PtZnSr2O6 [R-3] by r²SCAN (remark: may be too low, without LO-TO splitting) -> highest phonon frequency 711 cm-1
SnZn2Te4 [P-42m] by r2SCAN+rVV10 (remark: may be too low, without LO-TO splitting) -> highest phonon frequency 209 cm-1